Computed values

LAK predicts that cubic SrZrO3 (#221) (at 2.5 GPa) has an average electron effective mass of 0.53 mₑ.
rev-vdW-DF2 predicts that thortveitite-type In2Ge2O7 (C2/m) (-1% uniaxial strain along [010]) has an average electron effective mass of 0.23 mₑ.
revTPSS gives orthorhombic CsLuTi2O6 (#38) (at 1.5 GPa) (remark: doubtful) an average electron effective mass of 1.27 mₑ.
DFT (LDA) gives Hf3TiO8 (Amm2) (remark: doubtful) an average electron effective mass of 1.32 mₑ.
PBE+D3 predicts that antifluorite Li2Se has an average electron effective mass of 0.37 mₑ.
DFT-PBEsol gives Sr2PbTiO6 (P4mm) (+1% uniaxial strain along [100], other dimensions held) an average electron effective mass of 0.30 mₑ.
DFT-PBE gives trigonal Si3N4 (#159) (constrained to the Ge3N4 lattice) an average electron effective mass of 0.32 mₑ. Experimentally, Si3N4 (amorphous) has an electron mass of 0.5 m_e (film, approximate value).
DFT-PBEsol predicts that an ultrathin sheet of W2MoS3Se3 has an average electron effective mass of 0.43 mₑ.
DFT-PBE predicts that cubic KH (#225) has an average electron effective mass of 0.52 mₑ.
rev-vdW-DF2 predicts that trigonal Ge2As2Te5 (#164) (+1.6% (0001) biaxial strain) (remark: doubtful: the gap is so narrow that the bands may be inverted) has an average electron effective mass of 0.07 mₑ.
r2SCAN+rVV10 gives Ga4Se3S (P3m1) (-4.5% biaxial strain in the (0001) plane) (remark: doubtful) an average electron effective mass of 0.53 mₑ.
DFT-PBEsol predicts that monoclinic Sb2Se5 (#14) has an average electron effective mass of 0.42 mₑ.
DFT (LDA) gives orthorhombic PbZn4Se5 (#44) (remark: doubtful) an average electron effective mass of 0.65 mₑ.
DFT-PBEsol gives tetragonal Sc3Ti2N3O4 (#119) an average electron effective mass of 0.65 mₑ.
DFT-r2SCAN predicts that LN-type ZnSnO3 has an average electron effective mass of 0.22 mₑ.
AM05 predicts that hexagonal SnO2 (#181) has an average electron effective mass of 0.36 mₑ. As measured, SnO2 (P42/mnm) has an electron mass of 0.3 m_e (density-of-states).